DFT results

SrP3 [#12] was studied in DFT-LDA, where its calculated widest band gap in the vicinity of the Fermi level equals 0.239 eV and its calculated energy gap between occupied and unoccupied states equals 0.239 eV.
Within DFT (PBEsol), a Ge dopant on a P site (site 2 of 3) in GaAl5P6 [#157] (1 in 18) is found to have a calculated widest band gap in the vicinity of the Fermi level of 1.282 eV and a calculated energy gap between occupied and unoccupied states of 0.000 eV.